DFT results

AgZnGaS3 [Cm, no. 8]; r2SCAN with spin–orbit coupling; magnitude of the valence-band spin splitting 0.00 meV; valence-band spin-splitting coefficient α 0.14 eV Å; spin splitting Δ_CB 0.00 meV
SrSn2Se3 [Pmc2_1, no. 26]; r2SCAN with spin–orbit coupling; magnitude of the valence-band spin splitting 43 meV; valence-band spin-splitting coefficient α 0.62 eV Å; spin splitting Δ_CB 0.00 meV; conduction-band spin-splitting coefficient α 0.18 eV Å
dicalcium stannate (Ca2SnO4) [Cmce, no. 64]; r2SCAN with spin–orbit coupling; magnitude of the valence-band spin splitting 0.00 meV; valence-band spin-splitting coefficient α 0.00 eV Å; spin splitting Δ_CB 0.00 meV; conduction-band spin-splitting coefficient α 0.00 eV Å
AsO2 [P-1]; r2SCAN with spin–orbit coupling; magnitude of the valence-band spin splitting 0.00 meV; valence-band spin-splitting coefficient α 0.00 eV Å; spin splitting Δ_CB 0.00 meV; conduction-band spin-splitting coefficient α 0.00 eV Å
C16H18FNO2 [C2, no. 5]; r2SCAN with spin–orbit coupling; magnitude of the valence-band spin splitting 0.00 meV; spin splitting Δ_CB 0.00 meV
Cs2RbCa2Cl7 [I4/mmm, no. 139]; r2SCAN with spin–orbit coupling; magnitude of the valence-band spin splitting 0.00 meV; valence-band spin-splitting coefficient α 0.00 eV Å; spin splitting Δ_CB 0.00 meV; conduction-band spin-splitting coefficient α 0.00 eV Å
SrYIn [Pnma, no. 62]; r2SCAN with spin–orbit coupling; magnitude of the valence-band spin splitting 0.00 meV; valence-band spin-splitting coefficient α 0.00 eV Å; spin splitting Δ_CB 0.00 meV; conduction-band spin-splitting coefficient α 0.00 eV Å
Tl5Br4F [I4/mmm, no. 139]; r2SCAN with spin–orbit coupling; magnitude of the valence-band spin splitting 0.00 meV; valence-band spin-splitting coefficient α 0.00 eV Å; spin splitting Δ_CB 0.00 meV; conduction-band spin-splitting coefficient α 0.00 eV Å
KSn2Br5 [I4/mcm]; r2SCAN with spin–orbit coupling; magnitude of the valence-band spin splitting 0.00 meV; valence-band spin-splitting coefficient α 0.00 eV Å; spin splitting Δ_CB 0.00 meV; conduction-band spin-splitting coefficient α 0.00 eV Å
Cs8Ga11Cl [R-3c]; r2SCAN with spin–orbit coupling; magnitude of the valence-band spin splitting 0.00 meV; valence-band spin-splitting coefficient α 0.00 eV Å; spin splitting Δ_CB 0.00 meV; conduction-band spin-splitting coefficient α 0.00 eV Å
Na2Rh2GeO6 [C2/m]; r2SCAN with spin–orbit coupling; magnitude of the valence-band spin splitting 0.00 meV; valence-band spin-splitting coefficient α 0.00 eV Å; spin splitting Δ_CB 0.00 meV; conduction-band spin-splitting coefficient α 0.00 eV Å
BaSrSbI [R3m, no. 160]; r2SCAN with spin–orbit coupling; magnitude of the valence-band spin splitting 0.00 meV; spin splitting Δ_CB 0.00 meV; conduction-band spin-splitting coefficient α 0.12 eV Å